| crystal | symmetry | case | functional | remark | result |
|---|---|---|---|---|---|
| In-Ga-Zn oxide (amorphous, 1:2:1 metal atomic ratio) | - | Zn atom (bonded to 4 O; 3.53 Å from the defect) at an O vacancy (charge +2; the missing O was bonded to 2 Ga and 1 Zn; nearest metals Ga at 1.9 Å, Zn at 2.3 Å, Ga at 2.6 Å, Zn at 3.2 Å and Zn at 3.2 Å) | HSE06 on r²SCAN geometries | such values missed their lab check; a learned potential made the glass | QCC C_Q for Zn-67 23.7 MHz |
| sixth transition state in the aqueous cleavage of the Si-N bond of Si(NH2)2(OH)-N(SiH3)2 (a cluster model of silicon nitride) by H2F3⁻ | - | 3 further explicit waters, etchant at 1 mol/L, associative path; at this point: Si-N breaks | ωB97M-V/SMD//B3LYP-D4 | - | Wiberg bond index of the Si–N bond to the leaving group 0.21; IAO partial charge of the central Si 1.85 e; net atomic charge of the leaving N from IAO population analysis -1.14 e |
| HfN | Fm3̄m, No. 225 | Sb diffusion via vacancies, on the Hf sublattice, in a pair with one Hf vacancy | PBEsol on r²SCAN geometries | the same calculation in r2SCAN missed its lab check | activation energy of diffusion at a fixed vacancy concentration 4.55 eV |
| the gas-phase reaction InMeCl2 → InMeCl + Cl | - | - | a collision-limit estimate on ωB97M-V//PBE0-D3(BJ) | not checked against measurements | log10 k∞ (s⁻¹), upper bound, 200 °C -26.0; log10 k∞ (s⁻¹), upper bound, 300 °C -18.5; log10 k∞ (s⁻¹), upper bound, 400 °C -13.3 |
| β-Ga2O3 | C2/m | Mg on Ga's site next to Si on Ga's site, charge +1, spin 1/2, on the Ga site with 4 O at a mean 1.84 Å and the Ga site with 6 O at a mean 2.00 Å, about C1 symmetry, nucleus: Ga with 4 O at 1.82 to 1.86 Å, 3.27 Å from the atom with the most spin | PBEsol on HSE06 geometries | the isotropic part lacks core polarization | isotropic hyperfine parameter a(⁶⁹Ga) -8.90 MHz; dipolar hyperfine coupling T(⁶⁹Ga) (A∥ = A_iso + 2T) 0.34 MHz |
| RuSi | Pm3̄m, No. 221 | Ge solute, chemical potentials bounded by the elemental phases or spontaneous vacancy formation, competing compounds not considered | PBEsol on r²SCAN geometries | not checked against measurements | activation energy for interstitial diffusion at equilibrium under Ru-rich conditions, referenced to the most stable site 8.10 eV; activation energy for interstitial diffusion at equilibrium under Si-rich conditions, referenced to the most stable site 7.18 eV |
| (011̄2) CrF₃ at the fivefold site | - | reaction Cr(CH3)2* + F* + CH4(g) → Cr(CH3)3* + HF(g) at a top Cr atom (originally bonded to 5 F), surface area of 1.27 nm² per cell | r²SCAN+rVV10 | not checked against measurements; a state may be metastable; includes a rearrangement of the surface | ligand uptake energy (negative = exothermic) 3.52 eV |
| amorphous In-Zn oxide (In:Zn = 2:1) | - | Zn atom (bonded to 4 O; 2.97 Å from the defect) at interstitial H (charge -1; as H on metal; nearest metals In at 1.8 Å, In at 2.1 Å, In at 2.4 Å, Zn at 3.0 Å and Zn at 3.1 Å) | r²SCAN | not checked against measurements; a learned potential made the glass; usually not the lowest form at this charge; without the cell's charged background, about 0.2 eV higher per unit of positive charge; with the core hole its sign may differ | initial-state contribution to the Zn 1s binding energy shift from the average over Zn atoms in the defect-free film 0.19 eV; initial-state Zn 1s core-level binding energy shift relative to the same atom in the defect-free structure 0.01 eV |
| α-Al₂O₃ | - | Na-on-Al substitution, μ_tot(q = +2) = 2 μB, μ_tot(q = +1) = 3 μB, q = +1 in a metastable atomic configuration | DD-r²SCAN | the spin is unsure | ΔQ in the one-dimensional configuration coordinate diagram (+2/+1) 3.21 amu^½ Å; largest shift in atomic position between the relaxed +2 and +1 charge states 0.44 Å |
| otherwise clean Si(001)-(2×1) surface | - | reaction I* + H* → HI(g) (recombinative desorption) at facing atoms of two dimer rows (Si-I and Si-H), A = 2.36 nm² per surface cell | RPBE//r²SCAN+rVV10 | r2SCAN+rVV10 missed its lab check on barriers; a spin crossing wasn't calculated; a state with two lone dangling bonds may have a lower, spin-polarized form; no saddle was found | activation energy barrier (Ea) 1.98 eV |
| gas-phase dissociation Ni(OH)(iPr-amd) → Ni(OH) + iPr-amd | - | iPr-amd: N,N'-diisopropylacetamidinato | PBE0-D3(BJ)//ωB97X-D3(BJ) | not checked against measurements | BDE(0 K) 3.76 eV |
| In-Ga-Zn oxide (amorphous, 3:2:1 metal atomic ratio) | - | Ga atom (neighbours O at 1.92, 1.92, 1.93, 1.94 and 2.02 Å; nearest metal Zn at 3.11 Å; 4.55 Å from the defect) at an O vacancy with one H 2.8 Å away (charge 0; as H on metal; the missing O was bonded to 1 In, 1 Ga and 2 Zn; the metals nearest to the vacant site are Ga at 2.0 Å, In at 2.0 Å, Zn at 2.2 Å, Zn at 2.5 Å and In at 3.6 Å) | r²SCAN | a learned potential made the glass; it may ionize in a larger cell; this form is never the stable one in HSE06 | integrated s spin density within the atom's PAW sphere 0.006 electrons; p spin population ρp inside the atom's PAW sphere 0.005 electrons; atomic d spin population ρd within the PAW radius 0.002 electrons |
| bare Au(111) | - | ordered monolayer of the phosphonic acid C10H6F17O3P (R-PO(OH)2 → RPO3* + H2, R = 1H,1H,2H,2H-perfluorodecyl), 2.75 molecules per nm², 1 per cell | optB88-vdW on rev-vdW-DF2 geometries | this kind of calculation missed its lab check; such changes were mostly too negative; noisy by about 0.05 eV; without the herringbone reconstruction | work function change upon coating 1.89 eV |
| Zn adatom on Ag(100) | - | - | transition-state theory on RPBE with r²SCAN+rVV10's prefactor | the same calculation in r2SCAN+rVV10 missed its lab check on barriers; the prefactor is assumed, and may be tenfold off | rate per path of the adatom exchange mechanism with a surface-layer atom at 25 °C 1.6e+07 s⁻¹; rate per path of the adatom exchange mechanism with a surface-layer atom at 100 °C 2e+08 s⁻¹; rate per path of the adatom exchange mechanism with a surface-layer atom at 250 °C 3.5e+09 s⁻¹; rate per path of the adatom exchange mechanism with a surface-layer atom at 400 °C 1.7e+10 s⁻¹ |
| P63mc 4H-SiC with 1.56% substitution of Si by O (7.6×10²⁰ cm⁻³) | - | neutral dopants in a periodic cell, on a hexagonal site adjacent to 4 C, pure-host r2SCAN lattice, site symmetry m, spin-orbit coupling excluded | r²SCAN | not checked against measurements; another form is close in energy, and other methods may prefer it | electron–dopant scattering potential (rms matrix element × cell volume) for states 1.18 Å⁻¹ apart and 0.00 eV from the band edge 37 eV Å³ |
| pre-reactive complex in the gas-phase reaction of HfCl₄ with HN(CH₃)₂ forming Hf(N(CH₃)₂)Cl₃ and HCl | - | total electron spin 0 | r²SCAN-D4//ωB97X-D3(BJ) | not checked against measurements | H − H(separated reactants) at 298 K -104.4 kJ mol⁻¹ |
| amorphous Na₂Si₂O₅ with one added Rh atom | - | q = 0, mean over supercells | r²SCAN | a learned potential made the glass | Rh Bader charge, transition-state configuration of migration -0.01 e; N↑ − N↓ at the saddle point of migration 1 Bohr magnetons; nearest-neighbour distance of Rh at the migration saddle point 2.20 Å; deformation energy of the glass at the diffusion transition state 0.69 eV |
| H at an O vacancy near the interface of HfO₂/SiO₂ on Si(001) (structural model 2) | - | 1.0 Å deep in a-SiO₂ from interface 1 (top (001) surface of Si) | r²SCAN | one site in one model; one charge is only metastable; the same calculation in HSE06 missed its lab check | ε(0/-1) − E_VBM, Si 1.02 eV |
| Cu adatom on Os(0001) | - | - | transition-state theory on RPBE with r²SCAN+rVV10's prefactor | the same calculation in r2SCAN+rVV10 missed its lab check on barriers | single-path hopping rate in the most favorable direction at 25 °C 1.3e+10 s⁻¹; single-path hopping rate in the most favorable direction at 100 °C 3.7e+10 s⁻¹ |
| Pt on Nb's site in amorphous Ni60Nb40 | - | mean over sites | r²SCAN | not checked against measurements; a learned potential made the glass; only 2 sites gave a value | substitutional formation energy referenced to bulk Pt and bulk Nb -0.81 eV |
| HF attack on a TaO(OH)₂-OTaO(OH)₂ cluster representing Ta₂O₅ with Ta–O bond rupture in aqueous medium | - | 6 additional explicit water molecules, 1 M etchant, pathway in which the metal first binds the incoming group | ωB97M-V/C-PCM//B3LYP-D4 | this method missed its lab check; includes the metal's uptake of water; the metal may hold too few waters; forms with a further bridge, which can be much lower, were left out | reactant-complex free energy at 25 °C, referenced to the free reactants -152.7 kJ mol⁻¹; free energy of activation from the separated reactants to the first transition state at 25 °C (Ta–F bond formation with 2 hydrogen transfers) -119.1 kJ mol⁻¹; free-energy difference at 25 °C (first intermediate, with the bond intact and a non-water entering group attached to the metal, minus separated reactants) -198.5 kJ mol⁻¹; Gibbs free energy change from the isolated reactants to the second transition state (hydrogen transfer) at 25 °C -139.0 kJ mol⁻¹; ΔG(separated reactants → Int2) at 25 °C, with the bond still intact and a new ligand other than water on the metal -164.1 kJ mol⁻¹; Gibbs free energy of TS3 (Ta-O bond cleavage) relative to the separated reactants at 25 °C -122.4 kJ mol⁻¹ |
| hydroxylated α-cristobalite SiO₂(101) (single silanols, 4.9 OH/nm²) | - | band of the antisymmetric Hf-Cl stretch of Cl bonded to Hf (one mode per cell) at the reacting site after the step Sn-O-H* + HfCl4 → Sn-O-HfCl3* + HCl (earlier: SnCl4 binds at O-H and loses Cl as HCl, then H2O replaces the grafted group's Cl with OH, releasing HCl (three times)), in-plane cell area of 1.6 nm² | rev-vdW-DF2 | such values missed their lab check in r2SCAN+rVV10; the product may have lower forms; less sure, as it couples to atoms that were held | band position (harmonic approximation) 310 cm⁻¹ |
| Ga-doped wurtzite CdSe (P6₃mc) with Ga on 2.78% of the Cd sites (4.9×10²⁰ cm⁻³) | - | ordered doping with neutral centers, lattice parameters constrained to undoped r2SCAN+rVV10 values, excluding spin-orbit coupling | TASK on r²SCAN geometries | the same calculation in HSE06 missed its lab check | calculated shift in bandgap energy from the undoped to the doped crystal (host-like band edges) -0.129 eV |
| ferroelectric orthorhombic HfO₂ | - | defect pair of a N-on-O substitution and a C-on-O substitution, charge 0, spin 1/2, on the O site with 4 Hf at a mean 2.18 Å and the O site with 4 Hf at a mean 2.18 Å, about C1 symmetry, nucleus: Hf with 6 O at 2.03 to 2.38 Å and 1 C at 2.57 Å, 2.57 Å from the atom with the most spin | DD-PBE0 on HSE06 geometries | the electron may be partly the host's own; the isotropic part lacks core polarization | ¹⁷⁷Hf isotropic hyperfine parameter a_iso 35.6 MHz; ¹⁷⁷Hf anisotropic hyperfine parameter b (A∥ = a + 2b) 6.54 MHz |
| the reaction Zr(C2H4)Br3* → ZrBr3* + C2H4* on Al-terminated D023-ZrAl3(110) | - | - | rev-vdW-DF2 | this method missed its lab check | transition-state energy relative to the adsorbed reactant 0.88 eV |
| H-covered diamond (110) surface | - | reaction NH2(g) + H* → NH3(g) (abstraction by a radical) at a surface C atom, A = 1.07 nm² per surface cell | r²SCAN+rVV10 | - | zero-point correction to Ea from the adsorbed state -0.08 eV; zero-point vibrational energy (ZPVE) correction to the TS energy, relative to the separated reactants -0.03 eV; ZPE shift of the initial-state adsorption energy (before reaction) 0.04 eV; ΔE_ZPE of the overall reaction, from separated reactants to separated products 0.06 eV |
| product complex (PC) for the ligand exchange NbCl₅(g) + Ga(CH₃)₃(g) → Nb(CH₃)Cl₄(g) + Ga(CH₃)₂Cl(g) | - | total electron spin 0 | ωB97X-D3(BJ) | - | gallium–chlorine distance for the bond that the reaction forms 2.36 Å; gallium-chlorine bond order from Mayer analysis for the bond that the reaction forms 0.51 |
| gas-phase ligand exchange SiH₂Cl₂ + Si(CH₃)₃(N(CH₃)₂) → SiHCl₂N(CH₃)₂ + SiH(CH₃)₃ | - | - | transition-state theory with Eckart tunneling on r²SCAN-D4//ωB97X-D3(BJ) | not checked against measurements; part of the path wasn't followed, so the barrier may be higher | decadic logarithm of the reaction rate constant in cm³ per molecule per second at 100 °C in the high-pressure limit -29.2; decadic logarithm of the reaction rate constant in cm³ per molecule per second at 200 °C in the high-pressure limit -26.5; decadic logarithm of the reaction rate constant in cm³ per molecule per second at 300 °C in the high-pressure limit -24.8; decadic logarithm of the reaction rate constant in cm³ per molecule per second at 400 °C in the high-pressure limit -23.5 |
| bare TiN(100) | - | S atom (bonded to O) of intact adsorbed SOCl2, coverage 0.86 per nm² | RPBE ΔSCF on r²SCAN+rVV10 geometries | not checked against measurements; partly dissociated, with a bond stretched by over 18%; at best metastable, as a reacted form is lower | EB(S 2p3/2) + φ(adsorbate-free surface) − EB(S 2p3/2 of gaseous SOCl₂, site bonded to O and 2 Cl) -8.86 eV |
| Mo | Im3̄m, No. 229 | interstitial O paired with Ta substituting for Mo, supercell: 108 sites, separation: 3.76 Å, shared host neighbors: none, Mo neighbors of O: 4 | RPBE on rescaled r²SCAN geometries | not checked against measurements | pair binding energy (positive when binding is favorable) 0.042 eV |
| Cl elimination from adsorbed SiHCl₃ to adsorbed SiHCl₂ on Si-terminated NbSi₂(101̄2) already carrying 9.1 Cl/nm² | - | in-plane cell area 1.53 nm² | harmonic transition-state theory on optB88-vdW//rev-vdW-DF2 | the same calculation in rev-vdW-DF2 missed its lab check on clean surfaces' barriers; the surface itself rearranges; the layer rearranges into a lower form than its reference; an adsorbed state may be short-lived; the layer has a lower arrangement that the search missed; counts from the reactant's rearranged layer; the top may be too high, as its layer is in a higher form than the reactant's; the search may have missed a lower arrangement of the layer; may include a further rebuilding of the surface | base-10 logarithm of the forward reaction rate constant in s⁻¹ at 200 °C -12.1; base-10 logarithm of the forward reaction rate constant in s⁻¹ at 300 °C -8.0; base-10 logarithm of the forward reaction rate constant in s⁻¹ at 400 °C -5.1 |
| reaction Al(CH3)2Cl* → Al(CH3)Cl* + CH3* on Al/Ni-terminated NiAl(110) precovered with 3.0 Me-amd per nm² | - | 1.64 nm² cell, Me-amd: N,N'-dimethylacetamidinate | r²SCAN+rVV10//rev-vdW-DF2 | the same calculation in rev-vdW-DF2 missed its lab check on clean surfaces' barriers | transition-state energy relative to the adsorbed reactant 0.42 eV |